Computed values

crystal	case	method	remark	result
reconstructed clean monoclinic HfO₂(001) in which each replaced O then gave way to 2 Cl, at 0.9 per nm²	recoil ejection of HfCl from the surface, kick along the outward normal to the group HfCl as a whole, which has 4 Hf-O bonds to the surface and whose Hf lies 1.77 Å below the highest atom, 1.06 nm² cell at 0 K, one trajectory after a recoil of 20.65 eV, the departing fragment being the kicked atoms with any ligands that hung on them, less any that have broken away	r2SCAN molecular dynamics	may be off, as the trajectory didn't conserve energy well	Δz of the departing fragment at 13.51 fs 0.57 Å; Δz of the departing fragment at 26.5 fs 1.08 Å; Δz of the departing fragment at 39.99 fs 1.56 Å; Δz of the departing fragment at 53.78 fs 2.00 Å; Δz of the departing fragment at 73.38 fs 2.54 Å; Δz of the departing fragment at 93.4 fs 3.02 Å
initially bare amorphous InGaZnO4, then modified (added HCl: 6.0 per nm²)	recoil ejection of ZnCl from the surface, kick along the outward normal to the group ZnCl as a whole, which has 1 Zn-O and 2 Zn-Cl bonds to the surface and whose Zn lies 1.76 Å below the highest atom, 1.16 nm² cell at 0 K, one trajectory after a recoil of 4.814 eV, the departing fragment being the kicked atoms with any ligands that hung on them, less any that have broken away	r2SCAN molecular dynamics	may be off, as the trajectory didn't conserve energy well; a learned potential made the glass	Δz of the departing fragment at 17.8 fs 0.53 Å; Δz of the departing fragment at 35.8 fs 1.02 Å; Δz of the departing fragment at 55.3 fs 1.50 Å; Δz of the departing fragment at 79.3 fs 2.03 Å; Δz of the departing fragment at 106.3 fs 2.52 Å; Δz of the departing fragment at 139.3 fs 3.02 Å
initially bare α-Al2O3(0001), then modified (O replaced by 2 F: 5.1 per nm²)	recoil ejection of AlF from the surface, kick along the outward normal to the group AlF as a whole with ligands that it shared with its neighbours, which has 2 Al-O, 2 Al-F and 1 F-Al bonds to the surface and whose Al lies 1.70 Å below the highest atom, 1.37 nm² cell at 0 K, one trajectory after a recoil of 16.07 eV, the departing fragment being the kicked atoms with any ligands that hung on them, less any that have broken away	r2SCAN molecular dynamics	-	Δz of the departing fragment at 6.69 fs 0.53 Å; Δz of the departing fragment at 14.1 fs 1.03 Å; Δz of the departing fragment at 24.62 fs 1.57 Å; Δz of the departing fragment at 35.84 fs 2.04 Å; Δz of the departing fragment at 49.77 fs 2.57 Å; Δz of the departing fragment at 63.32 fs 3.05 Å